With r2SCAN+U, we obtain for CoGa2O4 (P4122) a net spin moment of 0.0 Bohr magnetons per atom.